Simulation summary

Within DFT (r2SCAN), CsHSi₂O₅ (Pnma) is found to have a distance between the nearest hydrogen and oxygen atoms of 1.20 Å, a distance between the nearest silicon and oxygen atoms of 1.59 Å and a distance between the nearest cesium and oxygen atoms of 3.07 Å.
Within r2SCAN+rVV10, Ba₂CaAl₂P₄ (C2/m) is found to have a distance between the nearest aluminum and phosphorus atoms of 2.30 Å, a distance between the nearest calcium and phosphorus atoms of 2.87 Å and a distance between the nearest barium and phosphorus atoms of 3.23 Å.
Within r2SCAN+U, InVO(PO₄) (P1̄) is found to have a distance between the nearest phosphorus and oxygen atoms of 1.53 Å, a distance between the nearest vanadium and oxygen atoms of 1.95 Å and a distance between the nearest indium and oxygen atoms of 2.23 Å.
Within r2SCAN+rVV10, BiSeBr (Pnma) is found to have a distance between the nearest bismuth and selenium atoms of 2.73 Å and a distance between the nearest bismuth and bromine atoms of 3.06 Å.
Within DFT (r2SCAN), GeNb₃S₆ (P6₃/mcm) is found to have a distance between the nearest niobium and sulfur atoms of 2.48 Å and a distance between the nearest germanium and sulfur atoms of 2.67 Å.
MnInAlTe₄ (I4̄) was studied in r2SCAN+rVV10, where its distance between the nearest aluminum and tellurium atoms equals 2.63 Å, its distance between the nearest manganese and tellurium atoms equals 2.73 Å and its distance between the nearest indium and tellurium atoms equals 2.80 Å.
Ca₄Hf₄O₁₁ (Pm) was studied in DFT (r2SCAN), where its distance between the nearest hafnium and oxygen atoms equals 2.06 Å and its distance between the nearest calcium and oxygen atoms equals 2.32 Å.
Within DFT (r2SCAN), Zn3InAlO6 (R3m) is found to have a distance between the nearest aluminum and oxygen atoms of 1.88 Å, a distance between the nearest zinc and oxygen atoms of 1.95 Å and a distance between the nearest indium and oxygen atoms of 2.17 Å.
LaAgF₄ (P4/mmm) was studied in DFT (r2SCAN), where its distance between the nearest lanthanum and fluorine atoms equals 2.43 Å and its distance between the nearest silver and fluorine atoms equals 2.56 Å.
Y3AsO7 (Cmcm) was studied in DFT (r2SCAN), where its distance between the nearest arsenic and oxygen atoms equals 1.83 Å and its distance between the nearest yttrium and oxygen atoms equals 2.17 Å.
Ti₈CO₄ (P4̄m2) was studied in DFT (r2SCAN), where its distance between the nearest titanium and oxygen atoms equals 2.04 Å and its distance between the nearest titanium and carbon atoms equals 2.09 Å.
Within DFT (r2SCAN), Zn₂NF (Pna2₁) is found to have a distance between the nearest zinc and nitrogen atoms of 1.83 Å and a distance between the nearest zinc and fluorine atoms of 2.00 Å.
Zr₃WN₆ (Cmc2₁) was studied in DFT (r2SCAN), where its distance between the nearest tungsten and nitrogen atoms equals 1.83 Å and its distance between the nearest zirconium and nitrogen atoms equals 2.09 Å.
Within DFT (r2SCAN), zircon-type HoAsO₄ is found to have a distance between the nearest arsenic and oxygen atoms of 1.69 Å and a distance between the nearest holmium and oxygen atoms of 2.28 Å.
Within DFT (r2SCAN), Gd₆BiO₁₂ (R3̄) is found to have a distance between the nearest bismuth and oxygen atoms of 2.11 Å and a distance between the nearest gadolinium and oxygen atoms of 2.25 Å.
GdTa₃O₉ (C2/m) was studied in DFT (r2SCAN), where its distance between the nearest tantalum and oxygen atoms equals 1.91 Å and its distance between the nearest gadolinium and oxygen atoms equals 2.38 Å.